DFT results

Formula & Symmetry & Functional & Remark & Energy of mixing from Y3ScO6 and La3ScO6 in the R-3 structure [meV/atom] \\
\hline
Sc2Y5LaO12 & P1, #1 & LDA & doubtful: it includes the strain energy of another functional's geometry & 7.960 \\